{"formula": "HfSe3", "sg": "P21/m", "case": "Mg substituting for Hf, 1 in 8", "xc": "rVV10", "density of states within about 0.4 eV of the Fermi level [states/eV per atom]": 0.317}
{"formula": "Pd7Pt5", "sg": "Cm, monoclinic", "case": "neutral V_Pt (site 2 of 5), periodic cell with 36 atoms", "xc": "r²SCAN", "density of states within about 0.4 eV of the Fermi level [states/eV per atom]": 1.517}
{"formula": "Y4MgTe5", "sg": "I4/m, tetragonal", "xc": "r²SCAN", "density of states within about 0.4 eV of the Fermi level [states/eV per atom]": 0.569}
{"formula": "Al3Ga2PtSc3", "sg": "P-62m, hexagonal", "xc": "HSE", "density of states within about 0.4 eV of the Fermi level [states/eV per atom]": 0.192}
{"formula": "Rh9La3P2", "sg": "P-3m1, trigonal", "case": "neutral V_La (site 2 of 2), periodic cell with 28 atoms", "xc": "r²SCAN+SOC", "density of states within about 0.4 eV of the Fermi level [states/eV per atom]": 0.773}
{"formula": "Co5WTa2", "sg": "Pmmm, orthorhombic", "xc": "MS-B86bl", "density of states within about 0.4 eV of the Fermi level [states/eV per atom]": 0.877}
{"formula": "Al5Co2Ti", "sg": "I4/mmm, tetragonal", "case": "Ni_Co, site fraction 1/8", "xc": "r²SCAN+rVV10", "density of states within about 0.4 eV of the Fermi level [states/eV per atom]": 0.427}
{"formula": "AgPt12Mg3", "sg": "P4/mmm, tetragonal", "xc": "r²SCAN", "density of states within about 0.4 eV of the Fermi level [states/eV per atom]": 0.738}
{"formula": "Al4Ga2N3As3", "sg": "P3m1, trigonal", "case": "Hg_Al (next to 4 As), site fraction 1/12", "xc": "DFT-LDA", "density of states within about 0.4 eV of the Fermi level [states/eV per atom]": 0.139}
{"formula": "ZnMoTa2", "sg": "P4/mmm, tetragonal", "case": "neutral Ta_Zn, periodic cell with 32 atoms", "xc": "HSE", "density of states within about 0.4 eV of the Fermi level [states/eV per atom]": 0.414}
{"formula": "Ga2Sc4CN", "sg": "P-3m1, trigonal", "case": "neutral N_Sc (next to 3 C), periodic cell with 32 atoms", "xc": "SG4", "density of states within about 0.4 eV of the Fermi level [states/eV per atom]": 0.568}
{"formula": "CoNi5", "sg": "Cmmm", "case": "Pd substituting for Ni (site 2 of 3), 1 in 30", "xc": "HSE", "remark": "doubtful: the cells may be in different spin or electronic states, so their differences needn't come from the stated change", "density of states within about 0.4 eV of the Fermi level [states/eV per atom]": 0.335, "spin polarisation near the Fermi level [%]": -41.22, "net spin moment of the cell [μB]": 34.9, "largest spin moment on one atom [μB]": 2.177}